Calculated properties

Q: What does r2SCAN ΔSCF on r2SCAN+rVV10 geometries give for a surface Ga atom (bonded to 3 O, and to Br of the adsorbate; 1.1 Å below the adsorbate-free surface's top heavy atom) beside reacted HBr (split into Br (on Ga) and H (on O)) on OH-terminated amorphous InGaZnO4 (6.9 OH nm⁻²) (coverage 0.86 × 10¹⁴ cm⁻²) (remark: its lab check passed, but had no case like this; one small patch, and a learned potential made the glass; the surface is metastable, as it has a lower form; its calibration, in a metal, may not carry over; other products may be lower)?
A: The Ga 2p3/2 XPS binding energy referred to the vacuum level of the surface before adsorption and calibrated to a single measured peak is 1122.45 eV.